r²SCAN predicts that MgTiS3 [Cm] (remark: doubtful: the gap is so narrow that the bands may be inverted) has an orientationally averaged effective hole mass (harmonic average) of 1.094 mₑ. LDA predicts that monoclinic Bi2 Ge2 Te5 [Cm] (+2% equibiaxial strain in (010), other strain components zero) (remark: doubtful: the gap is so narrow that the bands may be inverted) has an orientationally averaged effective hole mass (harmonic average) of 0.245 mₑ. PW91 gives LaBiSe2Cl2 [P4mm] an orientationally averaged effective hole mass (harmonic average) of 1.125 mₑ. r²SCAN gives tetragonal scandium(III) phosphate [I-4] (remark: doubtful) an orientationally averaged effective hole mass (harmonic average) of 2.061 mₑ. PBEsol gives trigonal Ga1 In1 N3 Sc1 [P3m1] an orientationally averaged effective hole mass (harmonic average) of 0.628 mₑ. revTPSS gives orthorhombic Al2 B3 N4 P1 [Imm2] (remark: doubtful) an orientationally averaged effective hole mass (harmonic average) of 0.401 mₑ. LDA gives rhombohedral ordered NaTa0.5Nb0.5O3 [R3] (remark: doubtful) an orientationally averaged effective hole mass (harmonic average) of 2.292 mₑ. LAK predicts that Y2TaNbO8 [C2] has an orientationally averaged effective hole mass (harmonic average) of 1.847 mₑ. r²SCAN predicts that monoclinic ordered Ge0.5Si0.5O2 [P2] (-1.5% strain along the [001] axis, no transverse cell relaxation) (remark: doubtful) has an orientationally averaged effective hole mass (harmonic average) of 4.558 mₑ. PBEsol gives LiScO2 [P-6m2] (remark: doubtful) an orientationally averaged effective hole mass (harmonic average) of 1.568 mₑ. PBE gives monoclinic Al1 In2 O6 Sc1 [Cm] an orientationally averaged effective hole mass (harmonic average) of 3.316 mₑ. PBE gives SiO2 [Fddd] (+0.5% uniaxial strain along [100]) an orientationally averaged effective hole mass (harmonic average) of 2.362 mₑ, an energy relative to the unstrained structure of 0.172 meV/atom and a uniaxial stress (tension positive) of 0.519 GPa. PBEsol gives a sheet of Ge2SbScSe5 an orientationally averaged effective hole mass (harmonic average) of 0.247 mₑ. r²SCAN predicts that tetragonal ordered Rb0.5K0.5NbO3 [P4/mmm] (-1.6% uniaxial strain parallel to [001]) (remark: doubtful) has an orientationally averaged effective hole mass (harmonic average) of 1.461 mₑ. PBEsol predicts that orthorhombic Pb2 S6 Sn1 Ti1 [Amm2] has an orientationally averaged effective hole mass (harmonic average) of 1.457 mₑ. r²SCAN predicts that monoclinic O5 Ta1 V1 [P2/m] (remark: doubtful) has an orientationally averaged effective hole mass (harmonic average) of 1.748 mₑ.